Computed values

BaGa2Se4 (Cccm) by r2SCAN+U ΔSCF → Ce³⁺ Stokes shift 0.10 eV